{"compound": "splitting of surface-bound Ta(NH3)I2 into surface-bound TaI2 and NH3 on the nitrogen-terminated (10-11) face of the epsilon phase of TaN", "method": "rev-vdW-DF2", "Ta-N distance in the transition state (breaking bond) [Å]": 3.43, "magnitude of the transition state's imaginary frequency (rigid slab) [cm-1]": 145, "net Bader charge on the adsorbate in the transition state [e]": 0.39, "zero-point correction to the forward barrier [eV]": -0.07}
{"compound": "gas-phase SeH(NCO) fragmentation yielding SeH and NCO", "method": "r²SCAN-D4//ωB97X-D3(BJ)", "remark": "not checked against measurements", "bond dissociation energy at 0 K [eV]": 2.41}
{"compound": "the gas-phase reaction Al(OEt)3 + H2S → Al(OEt)2(SH) + EtOH", "method": "ωB97M(2)//PBE0-D3(BJ)", "remark": "not checked against measurements; the saddle lies below the separated products; the reactants first form a complex; the barrier from the reactants' complex may be much higher", "activation enthalpy at 298 K (one step, from separated reactants) [kJ/mol]": -19.7}
{"compound": "amorphous Si3N4 surface with 4.3 NH2 nm⁻² and 4.3 NH nm⁻²", "system": "reaction N-H* + Hf(NEtMe)4 → N-Hf(NEtMe)3* + HNEtMe (Hf(NEtMe)4 = tetrakis(ethylmethylamido)hafnium) at a full inhibitor layer of acetic acid (bound by AcOH + NH2* → C2H3O2* + NH3; 4.3 per nm²), at a gas pressure of 10 Pa, in a 1.16 nm² simulation cell", "method": "transition-state theory on optB88-vdW//r²SCAN+rVV10", "remark": "not checked against measurements; its edge-sharing tetrahedra may be unusually reactive; one patch of a glass that a learned potential made; the slab has a lower form; with estimated vibrations", "log10 of the reverse rate constant in s⁻¹ (250 °C)": 7.0, "log10 of the reaction probability per collision (250 °C)": -18.8}
{"compound": "Al(N(CH3)2)* decomposition to Al* and N(CH3)2* on aluminum-terminated RuAl(100)", "method": "optB88-vdW//rev-vdW-DF2", "remark": "this method puts whole depositions too far uphill", "reaction energy (each species adsorbed separately) [eV]": 0.41}
{"compound": "surface reaction RhCl2(ads) + H(ads) → RhCl(ads) + HCl(ads) on the Si-terminated (011) surface of MnP-type RhSi (lattice parameters b < a < c)", "method": "harmonic transition-state theory on r²SCAN+rVV10//rev-vdW-DF2", "remark": "the same calculation in rev-vdW-DF2 missed its lab check on barriers; no saddle was found on the path", "log10 of the forward rate constant in s⁻¹ (200 °C, per site at unit coverages)": 3.9, "log10 of the forward rate constant in s⁻¹ (300 °C, per site at unit coverages)": 5.8, "log10 of the forward rate constant in s⁻¹ (400 °C, per site at unit coverages)": 7.2, "log10 of the backward rate constant in s⁻¹ (300 °C, per site at unit coverages)": 13.1}
{"compound": "ordered In0.125Al0.875N", "space_group": "Cm", "system": "Si_N, atomically ordered alloy, substitution at the 2a Wyckoff site, 4 neighbouring Al atoms, average site–Al distance 1.94 Å", "method": "DD-RSH-CAM", "remark": "this method missed its lab check on levels", "zero phonon line (hole capture at charge -1) [eV]": 3.13, "relaxation energy (hole capture at charge -1) [eV]": 0.63, "mean phonon energy (hole capture at charge -1) [meV]": 75, "lower bound on the Huang Rhys factor (hole capture at charge -1)": 8.5, "classical barrier to nonradiative capture (hole capture at charge -1) [eV]": 2.46, "emission peak if radiative (hole capture at charge -1) [eV]": 2.49}
{"compound": "pair of neutral Fe and Ni atoms in vacuum", "system": "lowest state found, impact parameter b = 0, vs. Ecm", "method": "scalar-relativistic ωB97M-V", "remark": "not checked against measurements", "distance of closest approach (at 1000 eV) [Å]": 0.521, "distance of closest approach (at 3000 eV) [Å]": 0.3695}
{"compound": "monoclinic hafnium dioxide", "system": "nearest-neighbor C_O–V_O pair, charge -1, spin 1/2, on the O site with 4 Hf at a mean 2.20 Å and the O site with 3 Hf at a mean 2.08 Å, about C1 symmetry, nucleus: Hf with 7 O at 2.05 to 2.26 Å, 3.37 Å from the atom with the most spin", "method": "HSE", "remark": "hardly checked against measurements for such a metal; the orbital term is left out, and may be large; the isotropic part lacks core polarization", "principal ¹⁷⁷Hf hyperfine value (smallest in size) [MHz]": 18.6, "principal ¹⁷⁷Hf hyperfine value (middle in size) [MHz]": 19.2, "principal ¹⁷⁷Hf hyperfine value (largest in size) [MHz]": 20.2}
{"compound": "TiC", "space_group": "Fm-3m", "system": "Ag migration by the vacancy mechanism, on C's site, paired with a vacancy of C", "method": "PBEsol on r²SCAN geometries", "remark": "the same calculation in r2SCAN missed its lab check", "activation energy of diffusion at a fixed vacancy concentration [eV]": 2.86}
{"compound": "alpha-aluminium oxide", "system": "nearest-neighbor Zr_Al–H_i pair, charge -1, C3 symmetry, local vibrational mode: the 2nd highest of 2, 2-fold degenerate", "method": "HSE06 at r²SCAN's lattice", "harmonic wavenumber [cm-1]": 1194}
{"compound": "*Sc(C2H5)I2 + *H → *ScI2 + *C2H6 on the mixed Al/Sc-terminated Al3Sc(111) surface", "method": "harmonic transition-state theory on rev-vdW-DF2", "remark": "this method missed its lab check on barriers; the saddle is only one stage's, and another may be higher; DFT didn't follow the whole path", "log10 of the forward rate constant in s⁻¹ (200 °C, per site at unit coverages)": 5.2, "log10 of the forward rate constant in s⁻¹ (300 °C, per site at unit coverages)": 6.7, "log10 of the forward rate constant in s⁻¹ (400 °C, per site at unit coverages)": 7.7, "log10 of the backward rate constant in s⁻¹ (300 °C, per site at unit coverages)": 7.4}
{"compound": "electron-induced ion-pair dissociation of gaseous Cr(CO)3 into CO⁺ and Cr(CO)2⁻", "method": "CCSD(T)//ωB97X-D3(BJ)", "remark": "not checked against measurements; a ground state's spin is unsure", "thermochemical threshold energy at 0 K [eV]": 14.58}
{"compound": "P42/nmc tetragonal ZrO2, Nd on 6.25% of cation sites, compensating O vacancies on 1.56% of O sites", "system": "cell and ions relaxed to zero stress, single Zr30Nd2O63 SQS cell", "method": "r²SCAN", "remark": "the same calculation in r2SCAN+rVV10 missed its lab check", "energy relative to the polar Pca21 phase [meV per formula unit]": 4.4}
{"compound": "gaseous TiClBr", "system": "name: bromochlorotitanium", "method": "CCSD(T)//ωB97X-D3(BJ)", "remark": "not checked against measurements", "adiabatic ionization energy [eV]": 8.04, "vertical electron affinity [eV]": 1.37}
{"compound": "bare Rh(111) slab", "system": "surface Rh atom (bonded to 9 Rh, and to Cl and Ti of the adsorbate; 0.1 Å above the adsorbate-free surface's top heavy atom; one of 2 alike) beside the adsorbed product of the step TiCl4 → TiCl3* + Cl*, coverage = 1.01/nm2", "method": "RPBE ΔSCF on r²SCAN+rVV10 geometries", "remark": "its lab check passed, but had no case like this; the product may have lower forms", "core-level Rh 3d5/2 binding energy (from the Fermi level, calibrated to one measured line) [eV]": 306.97, "core-level Rh 3d5/2 binding-energy shift (relative to the substrate's own line) [eV]": -0.25}
{"compound": "C36 TiCr2", "space_group": "P63/mmc", "system": "r2SCAN structure", "method": "LAK", "ballistic conductance per area (across the (0001) plane) [×10¹⁵ S/m²]": 0.413, "ballistic conductance per area (across the (10-10) plane) [×10¹⁵ S/m²]": 0.456, "ballistic conductance per area (across the (11-20) plane) [×10¹⁵ S/m²]": 0.457, "ballistic conductance per area (across the (10-11) plane) [×10¹⁵ S/m²]": 0.460}
{"compound": "reaction 2 Ni(acac)2(g) + 1/2 Si2Cl6(g) + 31/2 H2(g) → Ni2Si(s) + 10 C2H4(g) + 3 HCl(g) + 8 H2O(g)", "system": "acac: acetylacetonate", "method": "ωB97M-V with measured sublimation enthalpies and rev-vdW-DF2's formation energy of the solid", "remark": "this method missed its lab check", "reaction enthalpy at 298 K [eV]": 0.88}
{"compound": "gas-phase dissociative electron attachment e⁻ + SnCl3(NEt2) → SnCl3⁻ + NEt2", "method": "ωB97M-V//ωB97X-D3(BJ)", "remark": "not checked against measurements", "thermochemical threshold energy at 0 K [eV]": -1.56}
{"compound": "Al2SiO5 glass", "system": "one triplet O2 molecule, guest in the most stable position of one cell, its centre 2.38 Å from the nearest atom of the empty glass, nearest guest–host pair O–Al at 2.54 Å", "method": "PBE0-D3(BJ) on r²SCAN+rVV10 geometries", "remark": "not checked against measurements; a learned potential made the glass; bonds of the glass change; the search can miss sites where the gas takes an electron or reacts; counted from a lower form of the glass", "solution energy (from the free gas, negative if bound) [eV]": 0.53}
{"compound": "gas-phase reaction BiH2I → BiH + HI", "method": "ωB97M-V//PBE0-D3(BJ)", "remark": "not checked against measurements; spin-orbit coupling is treated only roughly", "reaction enthalpy at 298 K [kJ/mol]": 102.6, "Gibbs energy of reaction at 298 K and 1 bar [kJ/mol]": 69, "Gibbs energy of reaction at 500 K and 1 bar [kJ/mol]": 46, "Gibbs energy of reaction at 700 K and 1 bar [kJ/mol]": 23}
{"compound": "Ru(0001) (clean surface)", "system": "reaction HfCpCl3 → Hf(C5H5)Cl2* + Cl* (HfCpCl3 = trichloro(cyclopentadienyl)hafnium), 1.01 nm² periodic slab model", "method": "r²SCAN+rVV10", "remark": "this method missed its lab check on barriers", "transition-state energy (relative to the separated reactants) [eV]": -2.88}
{"compound": "a Si dangling bond (backed by three N) near the interface of Si3N4 on the polar faces of GaN", "system": "5.1 Å into the amorphous Si3N4 from interface 2, the N face, (000-1), of GaN against Si3N4, total charge 0, reaction: Si• + H2 → Si-H + H", "method": "HISS", "remark": "one path at one site in one model; not checked against measurements", "forward barrier [eV]": 0.44, "reverse barrier [eV]": 0.20, "reaction energy (final less initial state) [eV]": 0.24}
{"compound": "C", "space_group": "Fd-3m", "system": "N on C's site, charge -1, no free-carrier scattering, 1e20 defects/cm³", "method": "HSE06 (partly with r²SCAN force constants) + T-matrix and Boltzmann transport", "remark": "the same calculation in r2SCAN missed its lab check on dopants that give free carriers; from a small supercell, whose images affect the defect strongly", "mean phonon-defect scattering rate from the force-constant change alone (4 THz) [ns⁻¹]": 0.21, "mean phonon-defect scattering rate from the force-constant change alone (6 THz) [ns⁻¹]": 1.2, "mean phonon-defect scattering rate from the force-constant change alone (8 THz) [ns⁻¹]": 4.6, "mean phonon-defect scattering rate from the force-constant change alone (12 THz) [ns⁻¹]": 43, "mean phonon-defect scattering rate from the force-constant change alone (16 THz) [ns⁻¹]": 130, "mean phonon-defect scattering rate from the force-constant change alone (24 THz) [ns⁻¹]": 63}